With r2SCAN, we obtain for Ta2FePdSn2 (space group I-42d) a number of 5d electrons per tantalum atom in filled states of 3.9, a band center ε_5d − E_VBM of occupied Ta states of -2.10 eV, a number of 3d electrons per iron atom in filled states of 7.0, a band center ε_3d − E_VBM of occupied Fe states of -1.40 eV, a number of 4d electrons per palladium atom in filled states of 9.1 and a band center ε_4d − E_VBM of occupied Pd states of -4.44 eV.